First-principles data

rhombohedral ZnInGaO₄ in R3m, No. 160, indium-site gold, ordered model, charge +2 by r2SCAN + T-matrix (remark: not checked against measurements; the defect's scattering is probably a little low; a charged defect's resonance can depend on the cell's size; the change in the bonds probably reaches beyond the atoms calculated; the real, disordered material conducts heat much less well) -> lowest-lying phonon scattering resonance frequency, phase-shift derived, sharp or broad 2.4 THz
α-cristobalite SiO2(101) with 4.9 single silanols per nm², band of the antisymmetric C-H stretch of CH3 bonded to O (6 modes per cell) at the reacting site before the step O-Hf(OMe)3* → O-HfH(OMe)2* + H2C=O (earlier: Hf(OMe)4 monomer binds at O-H and loses OMe as MeOH), 1.6 nm² cell by PBEsol (remark: such values missed their lab check in r2SCAN+rVV10) -> intensity-weighted band center in the harmonic approximation 2988 cm^-1
a-InGaZnO (In:Ga:Zn = 1:1:2), O atom (bonded to 1 In and 2 Ga; to 1 In, 1 Ga and 1 Zn without the defect; 2.48 Å from the defect) at interstitial H (charge -1; as H on metal; nearest metals Zn at 1.6 Å, In at 1.9 Å, Ga at 2.5 Å, Ga at 3.0 Å and Ga at 3.4 Å) by r²SCAN (remark: such values missed their lab check; a learned potential made the glass; usually not the lowest form at this charge; includes a lasting rearrangement of the glass) -> ¹⁷O C_Q 5.26 MHz, EFG asymmetry parameter η 0.52
monoclinic Ga₂O₃, oxygen-site selenium, charge +1, spin 1/2, on the O site with 3 Ga at a mean 1.91 Å, about C1 symmetry, nucleus: O with 4 Ga at 1.88 to 2.14 Å, 2.98 Å from the atom with the most spin by HSE06 (remark: this charge is never the stable one) -> ¹⁷O isotropic hyperfine coupling constant -15.5 MHz, axial component of the ¹⁷O hyperfine tensor, (A∥ − A_iso)/2 -4.92 MHz, C_Q(¹⁷O) -1.99 MHz, EFG asymmetry parameter η 0.44, Voronoi spin population of the atom 0.029 electrons, s-orbital spin population in the atom's PAW sphere 0.002 electrons
a-InGaO (In:Ga = 2:1), O atom (of a hydroxyl; neighbours In at 2.12 Å (which has 6 O), In at 2.17 Å (6 O), In at 2.34 Å (6 O); H at 0.998 Å; 1.0 Å from the defect) at interstitial H (charge +1; as a hydroxyl; nearest metals In at 2.4 Å, In at 2.4 Å, In at 2.7 Å, Ga at 2.7 Å and Ga at 2.9 Å) by LAK ΔSCF on r2SCAN geometries (remark: a learned potential made the glass; without the cell's charged background, about 0.2 eV higher per unit of positive charge) -> O 1s BE shift vs. mean O BE of the defect-free film 1.54 eV
a-InGaZnO (In:Ga:Zn = 2:1:3), In atom (neighbours O at 2.13, 2.19, 2.19, 2.22 and 2.23 Å; H at 1.97 Å; nearest metal Zn at 2.96 Å; 1.97 Å from the defect) at an O vacancy holding one H (charge +1; as H on metal; the missing O was bonded to 4 In; nearest metals In at 2.1 Å, In at 2.2 Å, In at 2.4 Å, In at 2.7 Å and Zn at 3.0 Å) by HSE06 on r2SCAN geometries (remark: such values missed their lab check, which had only other elements; a learned potential made the glass) -> indium-115 quadrupolar coupling C_Q 175 MHz, EFG asymmetry parameter η 0.39
the reaction Mo(NH2)(PF3)4* → Mo(PF3)4* + NH2* on Mo/N-terminated β-Mo2N(001) by RPBE//rev-vdW-DF2 (remark: only an estimate, as no saddle converged) -> reaction barrier measured from the adsorbed reactant 1.25 eV
F2 adsorbed on Si(111), with one Cl on each top Si atom, coverage 0.87 per nm², intact by ωB97M-V//r2SCAN+rVV10 (remark: not checked against measurements; at best metastable, as a reacted form is lower in r2SCAN+rVV10) -> E_ad (negative values indicate attraction to the surface) -0.05 eV
ZnO, platinum hopping between interstitial positions, path: the lowest for long-range travel within one plane, charge +1 by HSE06 (remark: not checked against measurements) -> E_mig 0.61 eV
elementary step SiH₂Cl₂* → SiHCl₂* + H* on TaSi₂(10-12) (Si termination) with CH₃ pre-adsorbed at 7.9 per nm², 1.53 nm² cell by r2SCAN+rVV10//rev-vdW-DF2 (remark: not checked against measurements; the surface itself rearranges; an adsorbed state may be short-lived; it may split as it lands; the layer rearranges into a higher form than its reference, and a lower one may exist; the layer has a lower arrangement that the search missed) -> reaction energy at infinite separation of the adsorbed species -0.41 eV
AlSb, antimony-site nitrogen, charge -1, 1 unpaired electron, no free-carrier scattering, 1e20 defects/cm³ by r2SCAN + T-matrix and Boltzmann transport (remark: this method missed its lab check on dopants that give free carriers; the defect's scattering is probably a little low; leaves out scattering by the defect's spin or reorientation) -> lattice thermal conductivity at 300 K with defect scattering from force-constant changes only 27.4 W/m·K
Fe(O₂CH)⁺ + O₂CH⁻ channel in the electron-impact ion-pair dissociation of gas-phase Fe(O₂CH)₂ by CCSD(T)//ωB97X-D3(BJ) (remark: not checked against measurements) -> thermochemical threshold E_th(0 K) 9.02 eV